First-principles data

Crystal  Symmetry  Method  Result
LiAgAl$_{2}$Sn$_{2}$Se$_{8}$  Imm2, No. 44  rSCAN  calculated energy band gap 0.4 eV
Ni$_{8}$Ag  I4/mmm, No. 139  PBEsol+DMFT  largest long-lived d-shell local moment in the paramagnetic state 0.349 μB; largest instantaneous d-shell moment m$_{inst}$ 1.034 μB; quasiparticle mass renormalization 2.389